Computed values

According to r2SCAN meta-GGA, wurtzite AlN co-doped with Mg (16.7% of cation sites) and Si (16.7% of cation sites) ((0001) film, -3% biaxial strain, one Al32Mg8Si8N48 SQS) (remark: the same calculation in r2SCAN+rVV10 missed its lab check) has an electromechanical coupling kt² of 2.2 %. At the DFT (PBEsol) level, wurtzite-type Al0.67Sc0.33N with gallium substituted on 8.33% of the cation sites ((0001) film, 0% biaxial strain, one Al28Sc16Ga4N48 SQS) (remark: the same calculation in r2SCAN+rVV10 missed its lab check) shows an electromechanical coupling kt² of 22.2 %. According to r2SCAN+rVV10, wurtzite-type Al0.75Sc0.25N with gallium substituted on 16.7% of the cation sites ((0001) film, -3% biaxial strain, one Al28Sc12Ga8N48 SQS) (remark: this method missed its lab check) has an electromechanical coupling kt² of 4.3 %. According to r2SCAN+rVV10, wurtzite Al0.75Sc0.25N:Mg (12.5% of cation sites) with compensating N vacancies (4.17% of N sites) (unstressed, disorder represented by a single Al30Sc12Mg6N46 quasirandom cell) (remark: this method missed its lab check) has an electromechanical coupling kt² of 22.7 %. At the HSE06 hybrid DFT level, wurtzite AlN co-doped with Ca (25% of cation sites) and Ta (12.5% of cation sites) (unstressed, disorder represented by a single Al30Ca12Ta6N48 quasirandom cell) (remark: the same calculation in r2SCAN+rVV10 missed its lab check) shows an electromechanical coupling kt² of 17.9 %. According to r2SCAN meta-GGA, wurtzite AlN co-doped with Mg (8.33% of cation sites) and Hf (8.33% of cation sites) ((0001) film, +3% biaxial strain, one Al40Mg4Hf4N48 SQS) (remark: the same calculation in r2SCAN+rVV10 missed its lab check) has an electromechanical coupling kt² of 23.8 %. According to DFT (PBEsol), wurtzite AlN co-doped with Ca (8.33% of cation sites) and Sn (8.33% of cation sites) (unstressed, disorder represented by a single Al40Ca4Sn4N48 quasirandom cell) (remark: the same calculation in r2SCAN+rVV10 missed its lab check) has an electromechanical coupling kt² of 8.0 %. According to r2SCAN meta-GGA, wurtzite-type Al0.83Sc0.17N with gallium substituted on 33.3% of the cation sites (unstressed, disorder represented by a single Al24Ga16Sc8N48 quasirandom cell) (remark: the same calculation in r2SCAN+rVV10 missed its lab check) has an electromechanical coupling kt² of 7.0 %. At the r2SCAN meta-GGA level, wurtzite GaN with In on 16.7% of the cation sites ((0001) film at -3% biaxial strain, one quasi-random Ga40In8N48 cell) (remark: not checked against measurements) shows an electromechanical coupling kt² of 0.6 %. According to r2SCAN meta-GGA, wurtzite-type Al0.67Sc0.33N with yttrium substituted on 16.7% of the cation sites ((0001) film, -2% biaxial strain, one Al24Sc16Y8N48 SQS) (remark: the same calculation in r2SCAN+rVV10 missed its lab check) has an electromechanical coupling kt² of 16.3 %. According to DFT (PBEsol), wurtzite-type GaN with scandium substituted on 33.3% of the cation sites ((0001) film, -2% biaxial strain, one Ga32Sc16N48 SQS) (remark: not checked against measurements) has an electromechanical coupling kt² of 3.5 %. At the r2SCAN+rVV10 level, wurtzite Al0.83Sc0.17N with In on 2.08% of the cation sites (stress-free, one quasi-random Al39Sc8InN48 cell) (remark: this method missed its lab check) shows an electromechanical coupling kt² of 11.4 %.